Simulation summary

[HSE06 on r2SCAN geometries] amorphous In-Ga-Zn oxide (In:Ga:Zn = 2:1:2), O atom (bonded to 2 Ga and 1 Zn at 1.83 to 2.00 Å), defect-free, quenched sample 6 (remark: such values missed their lab check; a learned potential made the glass): ¹⁷O quadrupole coupling C_Q (eQV_zz/h) = 4.99 MHz
[DFT-r2SCAN] amorphous In2O3, O atom (bonded to 4 In at 2.10 to 2.20 Å), defect-free, quenched sample 6 (remark: such values missed their lab check; a learned potential made the glass): ¹⁷O quadrupole coupling C_Q (eQV_zz/h) = -1.48 MHz, EFG asymmetry parameter η = 0.26
[DFT-r2SCAN] amorphous In-Ga-Zn oxide (In:Ga:Zn = 1:1:4), O atom (bonded to 1 In, 2 Ga and 1 Zn at 1.87 to 2.25 Å), defect-free, quenched sample 6 (remark: such values missed their lab check; a learned potential made the glass): ¹⁷O quadrupole coupling C_Q (eQV_zz/h) = 2.03 MHz, EFG asymmetry parameter η = 0.84
[LAK on r2SCAN geometries] non-crystalline In–Ga–Zn oxide with [In]:[Ga]:[Zn] = 4:1:1, O atom (bonded to 1 In, 1 Ga and 1 Zn; 3.85 Å from the defect) at an O vacancy (charge +2; the missing O was bonded to 2 In and 1 Ga; nearest metals In at 2.3 Å, Ga at 2.6 Å, In at 2.8 Å, Zn at 3.0 Å and In at 3.8 Å) (remark: such values missed their lab check; a learned potential made the glass): ¹⁷O quadrupole coupling C_Q (eQV_zz/h) = 5.04 MHz
[LAK on r2SCAN geometries] a-InZnO (In:Zn = 5:1), O atom (bonded to 2 In and 1 Zn; to 3 In and 1 Zn without the defect; 2.44 Å from the defect) at interstitial H (charge -1; as H on metal; nearest metals In at 1.9 Å, In at 2.0 Å, Zn at 2.7 Å, In at 2.9 Å and In at 3.5 Å) (remark: such values missed their lab check; a learned potential made the glass; usually not the lowest form at this charge; includes a lasting rearrangement of the glass; the sign means little, as η is near 1): ¹⁷O quadrupole coupling C_Q (eQV_zz/h) = 2.81 MHz
[LAK on r2SCAN geometries] a-GaZnO (Ga:Zn = 2:1), O atom (bonded to 2 Ga and 2 Zn; to 1 Ga and 2 Zn without the defect; 3.29 Å from the defect) at an O vacancy holding one H (charge -1; as H on metal; the missing O was bonded to 3 Ga; nearest metals Ga at 1.2 Å, Ga at 1.8 Å, Ga at 2.8 Å, Ga at 2.9 Å and Zn at 3.5 Å) (remark: such values missed their lab check; a learned potential made the glass; metals trap two of the electrons; the sign means little, as η is near 1): ¹⁷O quadrupole coupling C_Q (eQV_zz/h) = -1.77 MHz
[HSE06 on r2SCAN geometries] non-crystalline In–Ga–Zn oxide with [In]:[Ga]:[Zn] = 5:1:3, O atom (bonded to 3 In and 1 Ga; 3.12 Å from the defect) at an O vacancy with one H 2.5 Å away (charge -1; as H on metal; the missing O was bonded to 3 In and 1 Zn; the metals nearest to the vacant site are In at 1.6 Å, In at 1.8 Å, Zn at 2.7 Å, In at 2.7 Å and In at 3.3 Å) (remark: such values missed their lab check; a learned potential made the glass; metals trap two of the electrons, and in HSE06 such forms are almost never as stable as charge +1): ¹⁷O quadrupole coupling C_Q (eQV_zz/h) = -1.87 MHz
[HSE06 on r2SCAN geometries] a-InZnO (In:Zn = 1:1), O atom (bonded to 2 In and 2 Zn at 2.00 to 2.21 Å), defect-free, quenched sample 5 (remark: such values missed their lab check; a learned potential made the glass): ¹⁷O quadrupole coupling C_Q (eQV_zz/h) = 1.38 MHz
[LAK on r2SCAN geometries] amorphous In-Ga-Zn oxide (In:Ga:Zn = 1:4:1), O atom (bonded to 3 Ga and 1 Zn; 3.48 Å from the defect) at an O vacancy with one H 2.0 Å away (charge -1; as H on metal; the missing O was bonded to 1 In and 2 Ga; the metals nearest to the vacant site are Ga at 1.5 Å, In at 1.6 Å, Ga at 2.3 Å, Ga at 3.3 Å and Zn at 3.6 Å) (remark: such values missed their lab check; a learned potential made the glass; metals trap two of the electrons, and in HSE06 such forms are almost never as stable as charge +1): ¹⁷O quadrupole coupling C_Q (eQV_zz/h) = 3.50 MHz
[DFT-r2SCAN] non-crystalline In–Ga–Zn oxide with [In]:[Ga]:[Zn] = 1:1:2, O atom (bonded to 1 Ga and 3 Zn; 3.10 Å from the defect) at an O vacancy (charge +2; the missing O was bonded to 2 Ga and 1 Zn; nearest metals Zn at 2.6 Å, Ga at 2.9 Å, Ga at 3.0 Å, Zn at 3.1 Å and Zn at 3.2 Å) (remark: such values missed their lab check; a learned potential made the glass; includes a lasting rearrangement of the glass; the sign means little, as η is near 1): ¹⁷O quadrupole coupling C_Q (eQV_zz/h) = -3.17 MHz, EFG asymmetry parameter η = 1
[LAK on r2SCAN geometries] a-InGaZnO₄ model prepared by cooling at 3 K/ps, O atom (bonded to 2 In and 2 Ga; 2.96 Å from the defect) at an O vacancy holding one H (charge -1; as H on metal; the missing O was bonded to 1 In, 1 Ga and 1 Zn; nearest metals Zn at 1.7 Å, In at 2.0 Å, Ga at 2.6 Å, Ga at 3.4 Å and Ga at 3.6 Å) (remark: such values missed their lab check; a learned potential made the glass; metals trap two of the electrons, and in HSE06 such forms are almost never as stable as charge +1): ¹⁷O quadrupole coupling C_Q (eQV_zz/h) = -2.45 MHz
[LAK on r2SCAN geometries] a-InGaO (In:Ga = 2:1), O atom (bonded to 3 In and 1 Ga; 3.69 Å from the defect) at interstitial H (charge -1; as H on metal; nearest metals In at 1.7 Å, Ga at 2.6 Å, In at 2.8 Å, In at 3.0 Å and In at 3.4 Å) (remark: such values missed their lab check; a learned potential made the glass; usually not the lowest form at this charge; includes a lasting rearrangement of the glass): ¹⁷O quadrupole coupling C_Q (eQV_zz/h) = -2.66 MHz
[LAK on r2SCAN geometries] amorphous In-Ga-Zn oxide (In:Ga:Zn = 3:1:1), O atom (neighbours In at 2.12 Å (which has 5 O), In at 2.16 Å (5 O), In at 2.20 Å (6 O), In at 2.24 Å (5 O); 2.73 Å from the defect) at an O vacancy holding one H (charge -1; as H on metal; the missing O was bonded to 4 In; nearest metals In at 2.1 Å, In at 2.1 Å, In at 2.5 Å, In at 2.6 Å and In at 2.8 Å) (remark: such values missed their lab check; a learned potential made the glass; it may ionize in a larger cell; metals trap two of the electrons, and in HSE06 such forms are almost never as stable as charge +1): ¹⁷O quadrupole coupling C_Q (eQV_zz/h) = -2.72 MHz, EFG asymmetry parameter η = 0.48
[DFT-r2SCAN] a-InGaO (In:Ga = 3:1), O atom (bonded to 4 In at 2.14 to 2.37 Å), defect-free, quenched sample 6 (remark: such values missed their lab check; a learned potential made the glass): ¹⁷O quadrupole coupling C_Q (eQV_zz/h) = 2.18 MHz, EFG asymmetry parameter η = 0.60
[HSE06 on r2SCAN geometries] non-crystalline In–Ga–Zn oxide with [In]:[Ga]:[Zn] = 1:2:1, O atom (bonded to 2 Ga and 1 Zn at 1.82 to 1.95 Å), defect-free, quenched sample 7 (remark: such values missed their lab check; a learned potential made the glass): ¹⁷O quadrupole coupling C_Q (eQV_zz/h) = -5.08 MHz
[LAK on r2SCAN geometries] amorphous In-Ga-Zn oxide (In:Ga:Zn = 2:3:1), O atom (bonded to 2 Ga and 1 Zn; 2.85 Å from the defect) at an O vacancy holding two H (charge +2; as one H on metal and a hydroxyl; the missing O was bonded to 1 In and 2 Ga; nearest metals Ga at 1.9 Å, In at 1.9 Å, Ga at 3.1 Å, Ga at 3.2 Å and Ga at 3.6 Å) (remark: such values missed their lab check; a learned potential made the glass; includes a lasting rearrangement of the glass): ¹⁷O quadrupole coupling C_Q (eQV_zz/h) = 4.69 MHz
[DFT-r2SCAN] a-InGaO (In:Ga = 1:5), O atom (bonded to 1 In and 2 Ga at 1.83 to 2.11 Å), defect-free, quenched sample 5 (remark: such values missed their lab check; a learned potential made the glass): ¹⁷O quadrupole coupling C_Q (eQV_zz/h) = 4.93 MHz, EFG asymmetry parameter η = 0.40
[DFT-r2SCAN] amorphous In-Ga-Zn oxide (In:Ga:Zn = 1:3:6), O atom (bonded to 1 Ga and 2 Zn; 4.00 Å from the defect) at interstitial H (charge +1; as a hydroxyl; nearest metals Zn at 2.4 Å, Zn at 2.4 Å, Zn at 2.5 Å, Ga at 2.6 Å and Zn at 2.6 Å) (remark: such values missed their lab check; a learned potential made the glass): ¹⁷O quadrupole coupling C_Q (eQV_zz/h) = 3.25 MHz, EFG asymmetry parameter η = 0.68
[HSE06 on r2SCAN geometries] a-GaZnO (Ga:Zn = 1:5), O atom (bonded to 2 Ga and 1 Zn; 3.10 Å from the defect) at interstitial H (charge +1; as a hydroxyl; nearest metals Ga at 2.5 Å, Zn at 2.6 Å, Zn at 2.9 Å, Zn at 2.9 Å and Zn at 3.0 Å) (remark: such values missed their lab check; a learned potential made the glass): ¹⁷O quadrupole coupling C_Q (eQV_zz/h) = 5.01 MHz
[HSE06 on r2SCAN geometries] non-crystalline In–Ga–Zn oxide with [In]:[Ga]:[Zn] = 2:1:3, O atom (bonded to 1 In and 3 Zn; 2.45 Å from the defect) at an O vacancy with one H 3.7 Å away (charge +1; as H on metal; the missing O was bonded to 3 In and 2 Zn; the metals nearest to the vacant site are Zn at 2.2 Å, In at 2.2 Å, In at 2.3 Å, In at 2.5 Å and Zn at 2.5 Å) (remark: such values missed their lab check; a learned potential made the glass): ¹⁷O quadrupole coupling C_Q (eQV_zz/h) = -2.07 MHz
[DFT-r2SCAN] a-InZnO (In:Zn = 1:3), O atom (of a hydroxyl; neighbours Zn at 2.06 Å (which has 4 O), In at 2.16 Å (5 O), In at 2.30 Å (6 O); H at 1.019 Å; 1.02 Å from the defect) at interstitial H (charge +1; as a hydroxyl; nearest metals Zn at 2.3 Å, Zn at 2.4 Å, In at 2.6 Å, In at 2.8 Å and In at 2.9 Å) (remark: such values missed their lab check; a learned potential made the glass; the sign means little, as η is near 1): ¹⁷O quadrupole coupling C_Q (eQV_zz/h) = -3.32 MHz, EFG asymmetry parameter η = 0.88
[DFT-r2SCAN] a-GaZnO (Ga:Zn = 1:1), O atom (bonded to 2 Ga and 1 Zn; 3.53 Å from the defect) at interstitial H (charge +1; as a hydroxyl; nearest metals Ga at 2.4 Å, Zn at 2.6 Å, Ga at 3.2 Å, Zn at 3.4 Å and Zn at 3.6 Å) (remark: such values missed their lab check; a learned potential made the glass; includes a lasting rearrangement of the glass): ¹⁷O quadrupole coupling C_Q (eQV_zz/h) = 4.20 MHz, EFG asymmetry parameter η = 0.82
[HSE06 on r2SCAN geometries] amorphous In-Zn oxide (In:Zn = 2:1), O atom (bonded to 3 In and 1 Zn; 3.34 Å from the defect) at an O vacancy (charge 0; the missing O was bonded to 3 In; nearest metals In at 1.9 Å, In at 2.0 Å, In at 2.5 Å, Zn at 3.0 Å and Zn at 3.1 Å) (remark: such values missed their lab check; a learned potential made the glass): ¹⁷O quadrupole coupling C_Q (eQV_zz/h) = 3.61 MHz
[LAK on r2SCAN geometries] a-InGaO (In:Ga = 1:2), O atom (bonded to 1 In and 2 Ga; 3.97 Å from the defect) at an O vacancy with one H 2.3 Å away (charge -1; as H on metal; the missing O was bonded to 1 In and 3 Ga; the metals nearest to the vacant site are Ga at 1.6 Å, Ga at 1.7 Å, Ga at 2.3 Å, In at 2.7 Å and Ga at 3.3 Å) (remark: such values missed their lab check; a learned potential made the glass; metals trap two of the electrons, and in HSE06 such forms are almost never as stable as charge +1): ¹⁷O quadrupole coupling C_Q (eQV_zz/h) = -5.11 MHz
[HSE06 on r2SCAN geometries] amorphous In-Zn oxide (In:Zn = 1:2), O atom (bonded to 1 In and 3 Zn; 2.88 Å from the defect) at an O vacancy holding one H (charge +1; as H on metal; the missing O was bonded to 1 In and 3 Zn; nearest metals Zn at 1.9 Å, Zn at 1.9 Å, In at 2.4 Å, Zn at 2.8 Å and In at 3.0 Å) (remark: such values missed their lab check; a learned potential made the glass; includes a lasting rearrangement of the glass): ¹⁷O quadrupole coupling C_Q (eQV_zz/h) = -0.88 MHz
[HSE06 on r2SCAN geometries] non-crystalline In–Ga–Zn oxide with [In]:[Ga]:[Zn] = 2:1:1, O atom (bonded to 1 Ga and 2 Zn; 3.40 Å from the defect) at interstitial H (charge -1; as a hydroxyl; nearest metals Zn at 2.6 Å, In at 2.7 Å, In at 3.0 Å, In at 3.1 Å and In at 3.1 Å) (remark: such values missed their lab check; a learned potential made the glass; metals trap two of the electrons, and in HSE06 such forms are almost never as stable as charge +1; includes a lasting rearrangement of the glass): ¹⁷O quadrupole coupling C_Q (eQV_zz/h) = 5.49 MHz
[LAK on r2SCAN geometries] a-GaZnO (Ga:Zn = 1:2), O atom (bonded to 1 Ga and 3 Zn; 3.94 Å from the defect) at an O vacancy holding one H (charge +1; as H on metal; the missing O was bonded to 1 Ga and 3 Zn; nearest metals Ga at 1.8 Å, Zn at 2.3 Å, Zn at 2.4 Å, Zn at 2.5 Å and Zn at 3.6 Å) (remark: such values missed their lab check; a learned potential made the glass): ¹⁷O quadrupole coupling C_Q (eQV_zz/h) = -2.53 MHz
[DFT-r2SCAN] amorphous In-Zn oxide (In:Zn = 1:5), O atom (bonded to 1 In and 3 Zn at 1.95 to 2.18 Å), defect-free, quenched sample 4 (remark: such values missed their lab check; a learned potential made the glass): ¹⁷O quadrupole coupling C_Q (eQV_zz/h) = 0.46 MHz, EFG asymmetry parameter η = 0.60
[LAK on r2SCAN geometries] non-crystalline In–Ga–Zn oxide with [In]:[Ga]:[Zn] = 3:2:1, O atom (bonded to 2 Ga and 1 Zn; 2.82 Å from the defect) at an O vacancy holding one H (charge +1; as H on metal; the missing O was bonded to 2 In, 1 Ga and 1 Zn; nearest metals Ga at 1.8 Å, Zn at 2.1 Å, In at 2.2 Å, In at 2.5 Å and In at 3.4 Å) (remark: such values missed their lab check; a learned potential made the glass): ¹⁷O quadrupole coupling C_Q (eQV_zz/h) = 5.57 MHz
[LAK on r2SCAN geometries] a-InGaO (In:Ga = 1:1), O atom (bonded to 1 In and 1 Ga; to 1 In and 2 Ga without the defect; 2.92 Å from the defect) at interstitial H (charge -1; as H on metal; nearest metals Ga at 1.5 Å, Ga at 2.6 Å, Ga at 2.9 Å, In at 2.9 Å and Ga at 3.0 Å) (remark: such values missed their lab check; a learned potential made the glass; usually not the lowest form at this charge; includes a lasting rearrangement of the glass; the sign means little, as η is near 1): ¹⁷O quadrupole coupling C_Q (eQV_zz/h) = 4.30 MHz
[LAK on r2SCAN geometries] non-crystalline In–Ga–Zn oxide with [In]:[Ga]:[Zn] = 1:3:2, O atom (bonded to 2 Ga and 2 Zn; to 2 Ga and 1 Zn without the defect; 3.79 Å from the defect) at an O vacancy (charge +2; the missing O was bonded to 2 Ga; nearest metals Ga at 1.6 Å, Ga at 2.7 Å, Zn at 2.8 Å, Ga at 3.1 Å and In at 3.5 Å) (remark: such values missed their lab check; a learned potential made the glass; includes a lasting rearrangement of the glass): ¹⁷O quadrupole coupling C_Q (eQV_zz/h) = 1.32 MHz
[DFT-r2SCAN] non-crystalline In–Ga–Zn oxide with [In]:[Ga]:[Zn] = 10:1:1, O atom (bonded to 2 In and 1 Ga; 3.86 Å from the defect) at an O vacancy holding one H (charge -1; as H on metal; the missing O was bonded to 4 In; nearest metals In at 1.7 Å, In at 1.9 Å, In at 2.6 Å, In at 2.6 Å and In at 4.0 Å) (remark: such values missed their lab check; a learned potential made the glass; it may ionize in a larger cell; metals trap two of the electrons, and in HSE06 such forms are almost never as stable as charge +1): ¹⁷O quadrupole coupling C_Q (eQV_zz/h) = 5.08 MHz, EFG asymmetry parameter η = 0.42